Q: What does GGA-PBE give for the (001) surface of PdAu2 (Cmcm) (10.3 Å film)?
A: The surface energy is 1.2 J/m².

Task: estimate the EAM (force field) result for the (11-20) surface of CoPtNi (P3m1) (4.0 Å film).
Answer: surface energy 2.6 J/m²

Q: What does PW91 give for the ordered ZnS0.8Se0.2 (11-20) surface (R3m, No. 160) (5.8 Å film) (remark: doubtful: it includes the strain energy of another functional's geometry)?
A: The surface energy is 0.5 J/m².

Task: estimate the GGA-PBEsol result for a (10-10)-oriented surface of gallium niobium carbide (GaNbC2) (P63mc, No. 186) (5.9 Å film) (remark: doubtful: it includes the strain energy of another functional's geometry).
Answer: surface energy 1.7 J/m²

Q: What does PET-MAD-S 1.6 (machine-learned potential) give for the ordered Ta0.5Nb0.5P (100) surface (Imm2, No. 44) (6.7 Å film)?
A: The surface energy is 2.7 J/m².

Task: estimate the DFT-LDA result for a (11-20)-oriented surface of scandium tantalum carbide (ScTaC2) (R-3m, No. 166) (4.8 Å film) (remark: doubtful: it includes the strain energy of another functional's geometry).
Answer: surface energy 3.8 J/m²

Task: estimate the MACE-MPA-0 (machine-learned potential) result for the ordered Hf0.5Ti0.5O2 (001) surface (P2/c, No. 13) (10.2 Å film).
Answer: surface energy 1.1 J/m²

Q: What does GGA-PBE give for the (010) surface of GeSiO4 (P21/c) (6.5 Å film) (remark: doubtful: it includes the strain energy of another functional's geometry)?
A: The surface energy is 0.9 J/m².

Task: estimate the GGA-PBEsol result for the D022 tantalum trialuminide (100) surface (15.3 Å film).
Answer: surface energy 2.1 J/m²

Task: estimate the GGA-PBE result for the (100) surface of WMnAs (P4/nmm) (7.5 Å film) (remark: doubtful).
Answer: surface energy 1.8 J/m²

Q: What does vdW-DF-cx give for a (010)-oriented surface of platinum palladium silicide (PtPdSi2) (Pmc21, No. 26) (12.1 Å film) (remark: doubtful: it includes the strain energy of another functional's geometry)?
A: The surface energy is 2.4 J/m².

Task: estimate the GGA-PBEsol result for the alpha-magnesium bismuthide (11-20) surface (4.7 Å film).
Answer: surface energy 0.4 J/m²